Compound	System	Theory	Remark	Energy cost of removal at the easiest site found, with any ligands abstracted from the surface [eV]
initially bare rutile TiO2(110), after adsorbing 7.8 HF per nm²	removal of one surface atom as TiF4(g), 1.15 nm² cell	r2SCAN+rVV10	not checked against measurements; a rebuilt layer, which a real surface needn't reach; an upper bound; sensitive to the slab's thickness	2.20
Cl adsorbed on clean TiN(100), coverage 11.2 nm⁻²	removal of one surface atom as TiCl4(g), 0.71 nm² cell	RPBE//r2SCAN+rVV10	not checked against measurements; a rebuilt layer, which a real surface needn't reach; an upper bound	-1.25
4H-SiC(0001), with one H on each top Si atom, after adsorbing 6.1 O per nm²	removal of one surface atom as CO2(g), 0.98 nm² cell	r2SCAN+rVV10	not checked against measurements; a rebuilt layer, which a real surface needn't reach; an upper bound; on the hexagonally stacked one of this polytype's two terraces; this coverage is unstable against its neighbours, or a lower structure was missed	7.84
Br-covered Si(100) at 5.1 Br atoms/nm², starting from the clean p(2×2) buckled-dimer surface	removal of one surface atom as SiBr2(g), 1.18 nm² cell	HSE06//r2SCAN+rVV10	not checked against measurements; an upper bound	5.09
rearranged form of bare monoclinic HfO2(001), after adsorbing 11.4 HCl per nm²	removal of one surface atom as HfCl4(g), 1.05 nm² cell	r2SCAN+rVV10	not checked against measurements; a rebuilt layer, which a real surface needn't reach; an upper bound	2.41
Ir(111) surface carrying 5.2 adsorbed bromine atoms per nm², with no termination before adsorption	removal of one surface atom as IrBr3(g), 0.76 nm² cell	rev-vdW-DF2//r2SCAN+rVV10	not checked against measurements; an upper bound	7.94
initially bare Mo(100), after adsorbing 1.3 F per nm²	removal of one surface atom as Mo(g), 0.79 nm² cell	rev-vdW-DF2//r2SCAN+rVV10	not checked against measurements; a rebuilt layer, which a real surface needn't reach; an upper bound; r2SCAN+rVV10's magnetism here may be an artefact	7.10
initially bare amorphous Al2O3, after adsorbing 9.9 HCl per nm²	removal of one surface atom as H2O(g), 1.11 nm² cell	RPBE//r2SCAN+rVV10	not checked against measurements; a rebuilt layer, which a real surface needn't reach; an upper bound; one patch of a glass that a learned potential made	0.66
initially bare InP(110), after adsorbing 12.2 H per nm²	removal of one surface atom as PH3(g), 1.47 nm² cell	rev-vdW-DF2//r2SCAN+rVV10	not checked against measurements; a rebuilt layer, which a real surface needn't reach; an upper bound	0.21
Br adsorbed on clean RuAl(110), coverage 1.0 nm⁻²	removal of one surface atom as Ru(g), 1.00 nm² cell	r2SCAN+rVV10	not checked against measurements; an upper bound; r2SCAN+rVV10's magnetism here may be an artefact	7.24
initially bare Si0.5Ge0.5(100), with buckled dimers (p(2×2)), after adsorbing 9.8 Br per nm²	removal of one surface atom as SiBr4(g), 1.23 nm² cell	rev-vdW-DF2//r2SCAN+rVV10	not checked against measurements; a rebuilt layer, which a real surface needn't reach; an upper bound; one random arrangement of the alloy	0.46
Cu(100) surface carrying 1.0 adsorbed iodine atoms per nm², with no termination before adsorption	removal of one surface atom as CuI(g), 1.01 nm² cell	r2SCAN+rVV10	not checked against measurements; an upper bound	4.82
W(110) surface carrying 14.2 adsorbed fluorine atoms per nm², with no termination before adsorption	removal of one surface atom as W(g), 0.85 nm² cell	RPBE//r2SCAN+rVV10	not checked against measurements; an upper bound	7.08
Al(111) surface carrying 14.5 adsorbed hydrogen atoms per nm², with no termination before adsorption	removal of one surface atom as AlH3(g), 0.83 nm² cell	r2SCAN+rVV10	not checked against measurements; a rebuilt layer, which a real surface needn't reach; an upper bound	1.42
H-terminated Ge(111) surface, one H atop each top Ge atom, after I substitution of 0.8 H nm⁻²	removal of one surface atom as GeI(g), 1.25 nm² cell	rev-vdW-DF2//r2SCAN+rVV10	not checked against measurements; an upper bound	4.23
reconstruction of the clean β-phase Ga2O3 (010) face, after HCl adsorption (2.9 molecules nm⁻²)	removal of one surface atom as H2O(g), 1.37 nm² cell	r2SCAN+rVV10	not checked against measurements; an upper bound	2.16
clean (100) surface of cubic TaN after uptake of 7.8 Cl atoms/nm²	removal of one surface atom as TaCl5(g), 0.77 nm² cell	rev-vdW-DF2//r2SCAN+rVV10	not checked against measurements; an upper bound; r2SCAN+rVV10's magnetism here may be an artefact; the starting surface has a lower form	4.95
surface obtained from bare a-InGaZnO4 by exchanging 0.9 O per nm² for 2 Cl apiece	removal of one surface atom as ZnCl2(g), 1.16 nm² cell	HSE06//r2SCAN+rVV10	not checked against measurements; an upper bound; one patch of a glass that a learned potential made	3.81
initially bare α-MoO3(010), after adsorbing 10.8 HF per nm²	removal of one surface atom as H2O(g), 1.29 nm² cell	HSE06//r2SCAN+rVV10	not checked against measurements; a rebuilt layer, which a real surface needn't reach; an upper bound; the slab may be too thin	0.72
geminally hydroxylated α-quartz SiO2(0001) (9.7 silanols per nm²) after 9.7 OH per nm² have been replaced with F	removal of one surface atom as SiF4(g), 1.44 nm² cell	r2SCAN+rVV10	not checked against measurements; an upper bound	6.14
initially bare Au(100), after adsorbing 5.9 Br per nm²	removal of one surface atom as AuBr(g), 1.34 nm² cell	RPBE//r2SCAN+rVV10	not checked against measurements; an upper bound	1.46
initially clean bixbyite In2O3(111) after adsorption of 6.8 HBr/nm²	removal of one surface atom as InBr3(g), 1.78 nm² cell	r2SCAN+rVV10	not checked against measurements; a rebuilt layer, which a real surface needn't reach; an upper bound	2.04
rearranged form of bare C54-TiSi2(001), after adsorbing 7.7 H per nm²	removal of one surface atom as Ti(g), 1.57 nm² cell	r2SCAN+rVV10	not checked against measurements; a rebuilt layer, which a real surface needn't reach; an upper bound	7.21
pristine MgO(100) after adsorption of 5.7 HCl/nm²	removal of one surface atom as H2O(g), 1.41 nm² cell	rev-vdW-DF2//r2SCAN+rVV10	not checked against measurements; a rebuilt layer, which a real surface needn't reach; an upper bound	2.12